Q: What does DFT (LDA) give for CuRuTa2 (Cmmm)?
A: The volume is 14.8 Å³/atom.

Q: What does DFT (PBEsol) give for RuLaNaH6 (F-43m)?
A: The volume is 10.4 Å³/atom.

Q: What does SCAN+rVV10 give for Mo2GaC (P-6m2)?
A: The volume is 12.9 Å³/atom.

Task: estimate the hybrid DFT (HSE06) result for Ti2VC3 (Immm).
Answer: volume 9.5 Å³/atom

Q: What does Tersoff (force field) give for Si3C (C2/m) (-0.75% biaxial strain in the (001) plane)?
A: The volume is 14.3 Å³/atom.

Task: estimate the TPSSh result for In4NP2As (Pm).
Answer: volume 23.6 Å³/atom

Task: estimate the EAM (force field) result for TaPt (P4/nmm) (+1.5% biaxial strain in the (100) plane).
Answer: volume 17.2 Å³/atom

Q: What does PET-OMAD-S (machine-learned potential) give for SiSn (P63mc) (-2% biaxial strain in the (0001) plane)?
A: The volume is 26.2 Å³/atom.